dielectric-dependent r²SCAN hybrid on r²SCAN geometries run on Si (Fd-3m), interstitial F at the Frank partial of vacancy type, Burgers vector 1/3⟨111⟩, line along ⟨110⟩, fault plane (111), core structure: 5/7 ring, with every atom fourfold, one defect per 15.4 Å of line (remark: the same calculation in r2SCAN missed its lab check) finished: dislocation binding energy of the defect with charge +1, positive if attractive = 1.23 eV
HSE06 on r²SCAN geometries run on SiC (silicon carbide) (#216), interstitial silicon at the 90° Shockley partial with an carbon core, Burgers vector 1/6⟨112⟩, line along ⟨110⟩, glide plane (111), core structure: glide set, with the double-period reconstruction, one defect per 12.3 Å of line (remark: the same calculation in r2SCAN missed its lab check in Si; an electronic state is unsure) finished: dislocation binding energy for a Fermi level 0.55 eV above the valence band maximum, positive if attractive = 4.25 eV, dislocation binding energy for a Fermi level 2.23 eV above the valence band maximum, positive if attractive = 6.56 eV
DFT (r2SCAN) run on GaN (gallium nitride) (#186), Y replacing Ga at a mixed edge–screw threading dislocation with an a+c Burgers vector, Burgers vector 1/3⟨11-23⟩, line along [0001], glide plane (1-100), lowest core structure found, one defect per 10.4 Å of line (remark: this method missed its lab check in Si; may not be converged with the cell's size) finished: dislocation binding energy of the defect with charge 0, positive if attractive = 2.28 eV